formula & symmetry & case & functional & remark & result \\
\hline
bond scission of adsorbed HCHO that gives CH$_2$* and O* on nickel (111) & - & - & rev-vdW-DF2 & - & d(C–O) at the transition state for the bond being cleaved 1.80 Å; magnitude of the imaginary frequency at the transition state in the rigid-slab approximation 526 1/cm; net Bader charge of the adsorbate at the transition state -0.86 e; ZPE correction to the forward barrier -0.09 eV \\
elementary step Ru(C₂H₄)Cl₃* + * → RuCl₃* + C₂H₄* on Al-terminated RuAl(100) & - & - & r2SCAN+rVV10//rev-vdW-DF2 & the same calculation in rev-vdW-DF2 missed its lab check; the program warned about an electronic state & E$_{TS}$ − E$_{IS}$, with the adsorbed reactant as initial state 1.65 eV \\
bare Si(100), with buckled dimers (p(2×2)) & - & surface Si atom (bonded to 3 Si, and to N of the adsorbate; 0.3 Å below the adsorbate-free surface's top heavy atom; one of 2 alike) beside intact adsorbed Ta(NMe2)5, coverage 0.85 per nm² & HSE06 ΔSCF on r2SCAN+rVV10 geometries & its lab check passed, but had no case like this; partly dissociated, with a bond stretched by over 18%; at best metastable, as a reacted form is lower & binding energy E$_b$ of the silicon 2p3/2 level with respect to the vacuum level of the surface without adsorbates (calibrated to one measured line) 105.05 eV; Si 2p3/2 core-level shift with respect to the substrate line 0.76 eV \\
gaseous TaCl4(NH2)⁻ & - & doublet, anion of: amidotetrachlorotantalum & ωB97X-D3(BJ) & - & zero-point energy 0.832 eV; ω$_{min}$ (harmonic) 77 1/cm; maximum harmonic vibrational wavenumber 3650 1/cm \\
monoclinic HfZrO$_4$ & Pc, No. 7 & C$_{O}$-V$_{O}$ pair, polar orthorhombic phase, Hf and Zr in alternate (001) planes, charge +3, spin 1/2, on the O site with 1 Hf and 2 Zr at a mean 2.11 Å and the O site with 2 Hf and 1 Zr at a mean 2.11 Å, about C1 symmetry, nucleus: O with 2 Hf at 2.08 to 2.22 Å and 2 Zr at 2.14 to 2.25 Å, 4.23 Å from the atom with the most spin & DFT-HSE06 & - & local p-channel spin population (PAW-sphere projection) 0.016 electrons \\
hydroxylated α-cristobalite SiO$_2$(101) with 4.9 single silanols per nm² & - & reaction O-Hf(OiPr)3* + H2O → O-Hf(OH)(OiPr)2* + iPrOH (co-reactant's ligand exchange; following O-H* + Hf(OiPr)4 → O-Hf(OiPr)3* + iPrOH; the grafted Hf is bonded to one O and one OH of the surface), periodic surface cell, 1.63 nm² & RPBE//r2SCAN+rVV10 & not checked against measurements; the reference surface relaxed to a lower form & pre-reaction adsorption energy, negative when bound -0.30 eV; reaction energy from separated reactants to separated products -0.22 eV; reaction energy from separated reactants to adsorbed products, before desorption -0.04 eV; product desorption energy -0.17 eV \\
monolayer MoS$_2$ & - & one impact of a neutral 25 eV H atom, perpendicular impact on a slab at 0 K, lateral offsets of 1.44 and 1.89 Å from two uppermost S atoms, depth positive below the highest host atom and negative above & r2SCAN molecular dynamics & one trajectory, not a mean & projectile kinetic energy at 5.6 fs 24.42 eV; projectile kinetic energy at 6.1 fs 24.45 eV; projectile kinetic energy at 7.4 fs 24.63 eV; projectile kinetic energy at 9.3 fs 24.96 eV; projectile kinetic energy at 10.2 fs 25.11 eV; projectile kinetic energy at 12 fs 25.00 eV \\
Rh(CH$_2$CHCH)(CO)$_2$ adsorbed on RhSi(011) (MnP type, b < a < c setting) with Si termination & - & - & rev-vdW-DF2 & this method missed its lab check & formation energy ΔE$_f$ with respect to solid rhodium and gaseous CH$_4$, H$_2$O and H$_2$ 5.13 eV \\
amorphous ternary oxide containing indium and zinc in a mole ratio of 1 to 3 & - & Zn atom (bonded to 4 O; 3.90 Å from the defect) at an O vacancy holding one H (charge +1; as H on metal; the missing O was bonded to 1 In and 3 Zn; nearest metals Zn at 2.0 Å, Zn at 2.0 Å, In at 2.4 Å, Zn at 2.4 Å and Zn at 3.2 Å) & LAK on r2SCAN geometries & such values missed their lab check; a learned potential made the glass; the sign means little, as η is near 1 & QCC C_Q for Zn-67 -16.4 MHz \\
Al(EtCp)I2 adsorbed on Al/Ir-terminated IrAl(110) & - & - & detailed balance with unit sticking on optB88-vdW//rev-vdW-DF2 & the same calculation in rev-vdW-DF2 missed its lab check on binding energies & log10 of the rate constant for desorption in s⁻¹ at 200 °C -16.6; log10 of the rate constant for desorption in s⁻¹ at 300 °C -10.3; log10 of the rate constant for desorption in s⁻¹ at 400 °C -5.9 \\
bond scission of adsorbed BCl$_3$ that gives BCl$_2$* and Cl* on molybdenum (111) & - & - & harmonic transition-state theory on r2SCAN+rVV10//rev-vdW-DF2 & the same calculation in rev-vdW-DF2 missed its lab check on barriers & log10(k$_1$/s⁻¹), forward step, T = 200 °C 12.2; log10(k$_1$/s⁻¹), forward step, T = 300 °C 12.3; log10(k$_1$/s⁻¹), forward step, T = 400 °C 12.4; lg(k$_{rev}$/s⁻¹) at 300 °C, site-normalised, unit coverages 6.9; log₁₀ of the surface reaction probability per collision from the gas phase at 300 °C 0.0 \\
gas-phase dissociation CH2(SiMe3)2 → (CH3)2SiCH2Si(CH3)3 + CH3 & - & parent molecule: bis(trimethylsilyl)methane & CCSD(T)//ωB97X-D3(BJ) & not checked against measurements & BDE(0 K) 3.92 eV \\
gaseous RuMeCl & - & name: chloro(methyl)ruthenium & ωB97M-V without VV10//ωB97X-D3(BJ) & not checked against measurements; a ground state's spin is unsure & mean electronic polarisability at zero frequency 10.3 Å3 \\
C14 HfAl$_2$ & P6$_3$/mmc, No. 194 & r2SCAN-relaxed structure & HSE06 + Boltzmann transport with a constant relaxation time & the same calculation in r2SCAN missed its lab check on Hall coefficients for a constant mean free path; a component's sign depends on the scattering that is assumed & initial slope dρ_H/dB of the ordinary Hall resistivity for B ∥ a at 295 K (negative if electron-like) 34.0 ×10⁻¹⁰ m³/C; R$_H$ (ordinary, B → 0, B ∥ c, T = 295 K, negative if electron-like) -2.00 ×10⁻¹⁰ m³/C; ordinary Hall coefficient R$_0$ in the weak-field limit at 295 K, averaged over directions (negative for electron-like carriers) 22.0 ×10⁻¹⁰ m³/C \\
H-covered Si(001)-2×1, with one C atom as the first atom's partner in its dimer & - & reaction H* + H* → H2(g) (recombinative desorption) at neighbouring atoms of two dimers in one row (Si-H and Si-H), 2.36 nm² cell & HSE06-D3(BJ)//r2SCAN+rVV10 & r2SCAN+rVV10 missed its lab check on barriers & ΔE‡ 2.40 eV; reverse activation energy from the adsorbed products 0.05 eV; max(E$_j$ − E$_i$) over all states i and later states j of the reaction path, including the desorbed state 2.43 eV \\
fourth transition state in the aqueous cleavage of the Ge-O bond of Ge(OH)F2-OGe(OH)3 (a cluster model of GeO2) by acid hydrolysis with H3O⁺ & - & 3 further explicit waters, etchant at 1 mol/L, associative path; at this point: Ge-O breaks and H transfer & B3LYP-D4/C-PCM & - & internuclear distance of the scissile Ge–O bond to the leaving group 2.811 Å; abs(ν$_{imag}$) 66 1/cm \\
amorphous In-Ga oxide (In:Ga = 2:1) & - & In atom (bonded to 5 O and 1 H; to 6 O without the defect; 2.00 Å from the defect) at an O vacancy holding one H (charge -1; as H on metal; the missing O was bonded to 3 In and 1 Ga; nearest metals In at 1.7 Å, Ga at 2.2 Å, In at 2.2 Å, Ga at 2.5 Å and Ga at 3.5 Å) & LAK on r2SCAN geometries & such values missed their lab check, which had only other elements; a learned potential made the glass; metals trap two of the electrons, and in HSE06 such forms are almost never as stable as charge +1 & C_Q(¹¹⁵In) 258 MHz \\
Al–Ga co-doped polar o-phase Hf$_{0.5}$Zr$_{0.5}$O$_2$ (Pca2_1) with Al on 3.12% and Ga on 3.12% of cation sites, compensated by vacancies on 1.56% of O sites & - & fully relaxed Hf$_{15}$Zr$_{15}$AlGaO$_{63}$ supercell, one special quasi-random structure & DFT-HSE06 & not checked against measurements & average ion-clamped dielectric constant ε$_∞$ 4.47 \\
monoclinic ZrO2 & P21/c & Pt on Zr's site & DFT-HSE06 & spin-orbit coupling matters here, and is left out; less sure for a partly filled d or f shell; the host's gap may be too narrow & transition level ε(0/+) measured from the VBM 0.92 eV; transition level ε(0/+) measured down from the CBM 4.34 eV; transition level ε(2−/0) measured from the VBM 2.92 eV; transition level ε(2−/0) measured down from the CBM 2.35 eV; transition level ε(4−/2−) measured from the VBM 4.57 eV; transition level ε(4−/2−) measured down from the CBM 0.70 eV \\
monoclinic HfO2 & P21/c & interstitial C, net spin 1 μB at charge -3 and 0 μB at charge -4, in a metastable form at charge -3 & DFT-r2SCAN & one charge is never the lowest (negative U); the same atoms are lower as another defect; such energies were too low in their lab check & vertical emission energy for recombination of a conduction band electron with the defect in charge state -3 0.16 eV; vertical optical ionization energy, electron to the conduction band, initial charge state -4 2.57 eV \\
amorphous 3:1:1 indium-gallium-zinc oxide & - & Ga atom (bonded to 4 O; to 5 O without the defect; 2.51 Å from the defect) at an O vacancy (charge +2; the missing O was bonded to 2 In, 1 Ga and 1 Zn; nearest metals Zn at 2.1 Å, In at 2.4 Å, Ga at 2.5 Å, In at 2.7 Å and Zn at 3.3 Å) & LAK on r2SCAN geometries & such values missed their lab check; a learned potential made the glass; includes a lasting rearrangement of the glass & ⁷¹Ga C_Q 16.3 MHz \\
Si DB backed by three Si atoms near the Si(001)/HfO$_2$ interface & - & 0.6 Å into the Si from interface 1, the upper (001) face of Si against HfO2, Fermi level at the VBM of Si, against H2 molecules & HISS & one site in one model; a nearby site is lower; a lower state of another sort isn't counted; not checked against measurements & E$_f$ from the H-passivated site, q = +1 0.92 eV \\
scission of Al(CH$_3$)I* into Al(CH$_3$)* and I* on γ-TiAl(110) terminated by Al & - & - & r2SCAN+rVV10//rev-vdW-DF2 & this method puts whole depositions too far uphill; the slab's lower magnetic state isn't used & ΔE of reaction with adsorbates at infinite separation 0.00 eV \\
gas-phase reaction NH3 + Si(OH)(OSiH3)3 → H2O + Si(NH2)(OSiH3)3 & - & second reactant: a molecular model of a lone silanol; surface modeled: silica & ωB97X-D3(BJ) & - & activation entropy at 298 K and 1 bar relative to the separated reactants on the singlet surface -196.4 J/(mol K); zero-point energy correction to the activation enthalpy from separated reactants (singlet pathway) 15.3 kJ mol⁻¹ \\
amorphous InGaZnO$_4$ with a low mass density of 4.75 g cm⁻³ & - & O vacancy (charge +1; the missing O was bonded to 3 In; nearest metals In at 2.0 Å, In at 2.2 Å, In at 2.3 Å, Ga at 3.3 Å and Ga at 3.7 Å) & DFT-r2SCAN & not checked against measurements; a learned potential made the glass; this form is never the stable one in HSE06 & overall ESR hyperfine broadening from In, Ga and H nuclei (standard deviation σ) 283.2 mT; RMS field spread σ$_B$ of the whole In, Ga and H EPR hyperfine pattern about its center of gravity (largest single-nucleus contribution excluded) 58.4 mT; unpaired-spin participation ratio relative to the cell size (about 170 atoms) 0.053 \\
the reaction Ni(tmeda)Cl2(g) + 2/3 Si3H8(g) → NiSi(s) + tmeda(g) + SiCl2(g) + 8/3 H2(g) & - & tmeda: tetramethylethylenediamine & r2SCAN+rVV10//rev-vdW-DF2 & this method missed its lab check, putting depositions too far uphill & electronic contribution to the reaction energy 0.23 eV; Gibbs free energy of reaction at 200 °C and 1 bar partial pressure of each gas -1.89 eV; Gibbs free energy of reaction at 300 °C and 1 bar partial pressure of each gas -2.28 eV; Gibbs free energy of reaction at 400 °C and 1 bar partial pressure of each gas -2.67 eV \\
AlN(0001) with co-adsorbed H on surrounding sites & - & reaction SiH4(g) + NH2* → NH(SiH3)* + H2(g) (exchange with a surface group; the molecule's Si atom gives one of its own H atoms to the leaving group, and takes the surface's) at a surface Al atom, H-covered to 0.75 monolayer, next to an H-covered Al, 1.00 nm² periodic surface cell & ωB97M-V//r2SCAN+rVV10 & not checked against measurements; the surface rearranged as it relaxed & reaction energy from separated reactants to separated products -0.47 eV \\
rutile TiO$_2$ & P4$_2$/mnm, No. 136 & Fe$_{Ti}$ center, charge 0, spin 2, about D2h symmetry, nucleus: Ti with 6 O at 1.93 to 1.99 Å, 2.9 Å from the atom with the most spin, mean of 2 alike & PBEsol on HSE06 geometries & not checked against measurements & quadrupole coupling constant eQV_zz/h for titanium-47 -19.1 MHz \\
rutile TiO2 with 1 Mg for Ti and 1 O vacancy in 8 formula units & - & lowest arrangement found, (101) film clamped to the lattice of MoO2, space group P1, the ideal rutile cell's axes, single domain at 0 K and fixed strain & DFT-PBEsol & the same calculation in r2SCAN+rVV10 missed its lab check; for one orientation of the dopants; the cell is polar, so this may be a frozen ferroelectric's response; undoped rutile TiO2 comes out much too soft & ⟨ε$_s$⟩ 116; out-of-plane static dielectric constant 106; static k-value in the a direction 95.6; static dielectric tensor component ε$_{bb}$ 72.1; static relative permittivity along the c axis 180 \\
SiH3 adsorbed on Si-terminated ZrSi2(021) (axes c < a < b) & - & - & rev-vdW-DF2 & this method missed its lab check & E$_{form}$ using SiH$_4$ gas and H$_2$ gas as references -1.14 eV \\
amorphous 2:1:1 indium-gallium-zinc oxide & - & O atom (bonded to 2 In, 1 Ga and 1 Zn; 3.88 Å from the defect) at interstitial H (charge -1; as H on metal; nearest metals Zn at 1.6 Å, In at 1.8 Å, In at 3.2 Å, In at 3.4 Å and Ga at 3.5 Å) & DFT-r2SCAN & such values missed their lab check; a learned potential made the glass; usually not the lowest form at this charge; includes a lasting rearrangement of the glass & ¹⁷O C_Q -1.31 MHz; asymmetry parameter η of the electric field gradient tensor 0.54 \\
the aqueous cleavage of the Si-O bond of SiF3-OSi(OSiH3)3 (a cluster model of SiO2) by water & - & 3 further explicit waters, in pure water, associative path & ωB97M-V/SMD//B3LYP-D4 & this method missed its lab check & complexation free energy at 25 °C (reactant complex minus separated reactants) 11.4 kJ mol⁻¹; Gibbs free energy of the first transition state (Si-O bond formation) relative to the separated reactants at 25 °C 23.4 kJ mol⁻¹; Gibbs energy change from the separated reactants to the first intermediate (adduct) at 25 °C 0.8 kJ mol⁻¹; Gibbs free energy change from the isolated reactants to the second transition state (hydrogen transfer) at 25 °C 8.2 kJ mol⁻¹; ΔG(IM2) relative to isolated reactants (adduct, T = 25 °C) -5.1 kJ mol⁻¹; G(TS3, H transfer) − G(isolated reactants) at 25 °C 16.7 kJ mol⁻¹ \\